DFT results

compound	symmetry	case	method	ionisation energy [eV]
Sn2GeS2Se4	-	atomically thin sheet	DFT-LDA	6.12
trigonal AlGeP	P3m1	(11-20) surface plane, 3.9 Å thick	DFT (r2SCAN)	5.46
orthorhombic Sr2PtH6	Cmce	(110) surface plane, 5.1 Å thick	DFT (r2SCAN)	4.46
monoclinic alumina	P21/c	(010) surface plane, 18.0 Å thick	rVV10	7.38
CdAlSbSe	R3m	(11-20) surface, 19.5 Å film	DFT (r2SCAN)	5.31
tetragonal CaCu2GeS4	I-42m	(100) surface plane, 14.5 Å thick	hybrid DFT (HSE06)	5.82
tetragonal americium oxychloride	P4/nmm	(100) surface plane, 3.9 Å thick	HSEsol	6.17
monoclinic CsTiTe2	C2/c	(001) surface plane, 11.8 Å thick	BEEF-vdW	4.23
ordered Zr0.5Ti0.5S2	-	Hf on the Zr site (Hf_Zr) in a sheet, site fraction 1/6	DFT (r2SCAN)	6.46
monoclinic aluminum niobate	C2/c	(010) surface plane, 15.1 Å thick	hybrid DFT (HSE06)	8.03
InAlSe2	P-1	(100) surface, 9.9 Å film	WC	4.85
monoclinic HfTeSe4	P2/m	atomically thin sheet, layer number N = 1	vdW-DF2	5.93